At the r²SCAN level, Na on In's site in bixbyite In2O3 (Ia-3) (C2-symmetric In site, charge -2) shows a distance from Na to O (the 2 nearest O) of 2.25 Å, a stretching force constant between Na and O (the 2 nearest O) of 2.3 eV/Å², a distance from Na to O (the 3rd to 4th nearest O) of 2.37 Å, a stretching force constant between Na and O (the 3rd to 4th nearest O) of 0.8 eV/Å², a distance from Na to O (the 5th to 6th nearest O) of 2.40 Å and a stretching force constant between Na and O (the 5th to 6th nearest O) of 0.5 eV/Å².